Simulation summary

Task: estimate the HSE06 without spin-orbit coupling, at 300 K result for zinc-blende aluminum monophosphide (carriers: holes).
Answer: density-of-states mass of the holes in HSE06 without spin-orbit coupling 2.32 mₑ